Simulation summary

A Zn atom (neighbours O at 1.92, 1.94 and 1.97 Å; H at 1.86 Å; nearest metal Zn at 2.95 Å; 1.86 Å from the defect) at an O vacancy holding one H (charge 0; as H on metal; the missing O was bonded to 2 In and 2 Zn; nearest metals In at 1.6 Å, In at 2.1 Å, Zn at 2.3 Å, Zn at 3.1 Å and Zn at 3.5 Å) in amorphous multicomponent oxide with In, Ga and Zn cations in a mole ratio of 5:1:6 was studied in HSE06 on r2SCAN geometries (remark: a learned potential made the glass; it may ionize in a larger cell; this form is never the stable one in HSE06), where its s-channel spin population in the atom's projector augmented-wave sphere equals 0.006 electrons, its p-orbital spin population in the atom's PAW sphere equals 0.011 electrons and its on-site d spin population (PAW sphere) equals 0.004 electrons.
Within LAK on r2SCAN geometries, a Zn atom (neighbours O at 1.96, 2.05, 2.06 and 2.07 Å; nearest metal In at 3.10 Å; 2.22 Å from the defect) at an O vacancy with one H 2.5 Å away (charge 0; as H on metal; the missing O was bonded to 1 In, 1 Ga and 1 Zn; the metals nearest to the vacant site are In at 2.0 Å, Zn at 2.2 Å, In at 2.6 Å, Ga at 3.1 Å and Zn at 3.1 Å) in low-density a-InGaZnO$_4$ model with ρ = 5.24 g·cm⁻³ (remark: a learned potential made the glass; this form is never the stable one in HSE06) is found to have a s-channel spin population in the atom's projector augmented-wave sphere of 0.004 electrons, a p-orbital spin population in the atom's PAW sphere of 0.015 electrons and an on-site d spin population (PAW sphere) of 0.017 electrons.
Within r2SCAN, an H atom (neighbours Zn at 1.64 Å (which has 3 O), In at 2.13 Å (6 O); nearest O at 2.60 and 2.65 Å) at an O vacancy with one H 2.3 Å away (charge 0; as H on metal; the missing O was bonded to 1 In and 3 Zn; the metals nearest to the vacant site are Zn at 1.7 Å, Zn at 1.8 Å, Zn at 1.8 Å, In at 2.3 Å and Ga at 3.6 Å) in amorphous multicomponent oxide with In, Ga and Zn cations in a mole ratio of 1:1:4 (remark: a learned potential made the glass; it may ionize in a larger cell; this form is never the stable one in HSE06) is found to have a s-channel spin population in the atom's projector augmented-wave sphere of 0.037 electrons.
A Zn atom (neighbours O at 1.94, 1.94, 1.96 and 2.06 Å; nearest metal Ga at 2.91 Å; 4.58 Å from the defect) at an O vacancy holding one H (charge 0; as H on metal; the missing O was bonded to 1 Ga and 3 Zn; nearest metals Zn at 1.9 Å, Zn at 2.1 Å, Ga at 2.1 Å, Zn at 3.0 Å and Ga at 3.3 Å) in amorphous Ga-Zn mixed oxide with a molar Ga-to-Zn ratio of 1:1 was studied in r2SCAN (remark: a learned potential made the glass; the structure isn't a minimum in HSE06; it may ionize in a larger cell; this form is never the stable one in HSE06), where its s-channel spin population in the atom's projector augmented-wave sphere equals 0.008 electrons, its p-orbital spin population in the atom's PAW sphere equals 0.002 electrons and its on-site d spin population (PAW sphere) equals 0.001 electrons.
Within r2SCAN, a Zn atom (neighbours O at 1.95, 1.98 and 2.08 Å; H at 1.76 Å; nearest metal Zn at 2.82 Å; 1.76 Å from the defect) at an O vacancy holding one H (charge 0; as H on metal; the missing O was bonded to 1 Ga and 3 Zn; nearest metals Zn at 1.8 Å, Zn at 2.0 Å, Ga at 2.2 Å, Zn at 2.5 Å and Zn at 3.2 Å) in amorphous multicomponent oxide with In, Ga and Zn cations in a mole ratio of 1:3:6 (remark: a learned potential made the glass; this form is never the stable one in HSE06) is found to have a s-channel spin population in the atom's projector augmented-wave sphere of 0.005 electrons, a p-orbital spin population in the atom's PAW sphere of 0.008 electrons and an on-site d spin population (PAW sphere) of 0.003 electrons.
Within r2SCAN, a Ga atom (neighbours O at 1.81, 1.82, 1.86 and 1.88 Å; nearest metal Zn at 2.87 Å; 4.73 Å from the defect) at an O vacancy holding one H (charge 0; as H on metal; the missing O was bonded to 1 Ga and 2 Zn; nearest metals Ga at 1.8 Å, Zn at 1.9 Å, Zn at 1.9 Å, Zn at 3.2 Å and Zn at 3.3 Å) in amorphous Ga-Zn mixed oxide with a molar Ga-to-Zn ratio of 1:5 (remark: a learned potential made the glass; it may ionize in a larger cell; this form is never the stable one in HSE06) is found to have a s-channel spin population in the atom's projector augmented-wave sphere of 0.002 electrons, a p-orbital spin population in the atom's PAW sphere of 0.001 electrons and an on-site d spin population (PAW sphere) of 0.001 electrons.
An O atom (neighbours Ga at 1.86 Å (which has 5 O), In at 2.06 Å (6 O), In at 2.06 Å (3 O); 3.83 Å from the defect) at an O vacancy (charge +1; the missing O was bonded to 1 In and 2 Ga; nearest metals In at 2.1 Å, Ga at 2.2 Å, Ga at 2.4 Å, Ga at 2.8 Å and Ga at 2.8 Å) in amorphous In-Ga mixed oxide with a molar In-to-Ga ratio of 1:5 was studied in HSE06 on r2SCAN geometries (remark: a learned potential made the glass; this form is never the stable one in HSE06), where its s-channel spin population in the atom's projector augmented-wave sphere equals 0.009 electrons and its p-orbital spin population in the atom's PAW sphere equals 0.058 electrons.
Within r2SCAN, a Ga atom (neighbours O at 1.88, 1.91, 1.96, 2.01 and 2.04 Å; nearest metal Ga at 2.86 Å; 4.31 Å from the defect) at an O vacancy (charge +1; the missing O was bonded to 2 Ga and 1 Zn; nearest metals Ga at 1.8 Å, Zn at 1.9 Å, Ga at 2.2 Å, Ga at 2.7 Å and Zn at 3.3 Å) in amorphous Ga-Zn oxide (Ga:Zn = 2:1) (remark: a learned potential made the glass; this form is never the stable one in HSE06) is found to have a s-channel spin population in the atom's projector augmented-wave sphere of 0.005 electrons, a p-orbital spin population in the atom's PAW sphere of 0.004 electrons and an on-site d spin population (PAW sphere) of 0.001 electrons.
An In atom (neighbours O at 2.11, 2.12, 2.17, 2.24 and 2.44 Å; nearest metal Ga at 3.10 Å; 2.47 Å from the defect) at an O vacancy with one H 3.4 Å away (charge 0; as H on metal; the missing O was bonded to 1 In, 2 Ga and 1 Zn; the metals nearest to the vacant site are In at 1.8 Å, Zn at 2.0 Å, Ga at 2.5 Å, Ga at 3.2 Å and Ga at 3.3 Å) in amorphous multicomponent oxide with In, Ga and Zn cations in a mole ratio of 1:2:1 was studied in HSE06 on r2SCAN geometries (remark: a learned potential made the glass; this form is never the stable one in HSE06), where its s-channel spin population in the atom's projector augmented-wave sphere equals 0.001 electrons, its p-orbital spin population in the atom's PAW sphere equals 0.001 electrons and its on-site d spin population (PAW sphere) equals 0.000 electrons.
An O atom (neighbours Ga at 1.86 Å (which has 3 O), Ga at 1.87 Å (4 O), Ga at 2.33 Å (5 O); 3.0 Å from the defect) at an O vacancy with one H 3.7 Å away (charge 0; as H on metal; the missing O was bonded to 3 Ga; the metals nearest to the vacant site are Ga at 1.7 Å, In at 2.2 Å, In at 2.3 Å, In at 3.0 Å and Ga at 3.4 Å) in amorphous In-Ga mixed oxide with a molar In-to-Ga ratio of 1:2 was studied in HSE06 on r2SCAN geometries (remark: a learned potential made the glass; this form is never the stable one in HSE06), where its s-channel spin population in the atom's projector augmented-wave sphere equals 0.002 electrons and its p-orbital spin population in the atom's PAW sphere equals 0.035 electrons.
A Ga atom (neighbours O at 1.84, 1.84 and 1.86 Å; H at 1.56 Å; nearest metal Ga at 3.04 Å; 1.56 Å from the defect) at an O vacancy holding one H (charge 0; as H on metal; the missing O was bonded to 4 Ga; nearest metals Ga at 1.7 Å, Ga at 2.2 Å, Ga at 2.2 Å, Ga at 2.3 Å and Ga at 3.4 Å) in amorphous Ga2O3 was studied in LAK on r2SCAN geometries (remark: a learned potential made the glass; this form is never the stable one in HSE06), where its s-channel spin population in the atom's projector augmented-wave sphere equals 0.008 electrons, its p-orbital spin population in the atom's PAW sphere equals 0.010 electrons and its on-site d spin population (PAW sphere) equals 0.003 electrons.
A Ga atom (neighbours O at 1.83, 1.86, 1.88 and 1.89 Å; nearest metal Ga at 2.71 Å; 2.32 Å from the defect) at an O vacancy holding one H (charge 0; as H on metal; the missing O was bonded to 3 Ga; nearest metals Ga at 1.7 Å, Ga at 1.9 Å, Ga at 2.3 Å, Zn at 3.4 Å and Zn at 3.7 Å) in amorphous Ga-Zn oxide (Ga:Zn = 1:2) was studied in LAK on r2SCAN geometries (remark: a learned potential made the glass; it may ionize in a larger cell; this form is never the stable one in HSE06), where its s-channel spin population in the atom's projector augmented-wave sphere equals 0.004 electrons, its p-orbital spin population in the atom's PAW sphere equals 0.002 electrons and its on-site d spin population (PAW sphere) equals 0.003 electrons.
An In atom (neighbours O at 2.14, 2.14, 2.21, 2.23, 2.26 and 2.29 Å; nearest metal Zn at 3.02 Å; 4.92 Å from the defect) at an O vacancy with one H 3.3 Å away (charge 0; as H on metal; the missing O was bonded to 1 In and 2 Zn; the metals nearest to the vacant site are In at 2.0 Å, In at 2.0 Å, In at 2.6 Å, In at 2.7 Å and In at 3.8 Å) in amorphous In-Zn mixed oxide with a molar In-to-Zn ratio of 2:1 was studied in LAK on r2SCAN geometries (remark: a learned potential made the glass; it may ionize in a larger cell; this form is never the stable one in HSE06), where its s-channel spin population in the atom's projector augmented-wave sphere equals 0.003 electrons, its p-orbital spin population in the atom's PAW sphere equals 0.002 electrons and its on-site d spin population (PAW sphere) equals 0.001 electrons.
An O atom (neighbours Ga at 1.81 Å (which has 4 O), Zn at 1.95 Å (4 O), In at 2.06 Å (4 O); 2.77 Å from the defect) at an O vacancy with one H 3.1 Å away (charge 0; as H on metal; the missing O was bonded to 2 Ga and 1 Zn; the metals nearest to the vacant site are In at 1.9 Å, Zn at 2.2 Å, Ga at 2.7 Å, In at 3.0 Å and Ga at 3.1 Å) in amorphous multicomponent oxide with In, Ga and Zn cations in a mole ratio of 1:1:2 was studied in HSE06 on r2SCAN geometries (remark: a learned potential made the glass; it may ionize in a larger cell; this form is never the stable one in HSE06), where its s-channel spin population in the atom's projector augmented-wave sphere equals 0.008 electrons and its p-orbital spin population in the atom's PAW sphere equals 0.070 electrons.
Within HSE06 on r2SCAN geometries, an In atom (neighbours O at 2.05, 2.20 and 2.20 Å; nearest metal Zn at 2.90 Å; 2.78 Å from the defect) with the most spin in its sphere at an O vacancy holding one H (charge 0; as H on metal; the missing O was bonded to 3 In and 1 Ga; nearest metals Ga at 1.8 Å, In at 2.3 Å, In at 2.5 Å, In at 2.8 Å and In at 3.5 Å) in amorphous multicomponent oxide with In, Ga and Zn cations in a mole ratio of 10:1:1 (remark: a learned potential made the glass; it may ionize in a larger cell; this form is never the stable one in HSE06) is found to have a s-channel spin population in the atom's projector augmented-wave sphere of 0.242 electrons, a p-orbital spin population in the atom's PAW sphere of 0.088 electrons and an on-site d spin population (PAW sphere) of 0.003 electrons.
An H atom (neighbours Ga at 1.63 Å (which has 4 O), In at 1.84 Å (4 O); nearest O at 2.34 and 2.35 Å) at an O vacancy with one H 3.1 Å away (charge 0; as H on metal; the missing O was bonded to 2 In and 2 Ga; the metals nearest to the vacant site are Zn at 2.2 Å, In at 2.2 Å, In at 2.3 Å, In at 2.5 Å and Ga at 3.6 Å) in amorphous multicomponent oxide with In, Ga and Zn cations in a mole ratio of 3:2:1 was studied in LAK on r2SCAN geometries (remark: a learned potential made the glass; it may ionize in a larger cell; this form is never the stable one in HSE06), where its s-channel spin population in the atom's projector augmented-wave sphere equals 0.007 electrons.
An In atom (neighbours O at 2.08, 2.10, 2.10, 2.20, 2.25 and 2.26 Å; nearest metal Ga at 2.99 Å; 6.74 Å from the defect) at an O vacancy holding one H (charge 0; as H on metal; the missing O was bonded to 1 In, 2 Ga and 1 Zn; nearest metals Ga at 1.8 Å, Ga at 2.2 Å, In at 2.4 Å, Zn at 2.9 Å and Ga at 3.6 Å) in amorphous In-Ga-Zn oxide (In:Ga:Zn = 2:3:1) was studied in LAK on r2SCAN geometries (remark: a learned potential made the glass; it may ionize in a larger cell; this form is never the stable one in HSE06), where its s-channel spin population in the atom's projector augmented-wave sphere equals 0.005 electrons, its p-orbital spin population in the atom's PAW sphere equals 0.001 electrons and its on-site d spin population (PAW sphere) equals 0.001 electrons.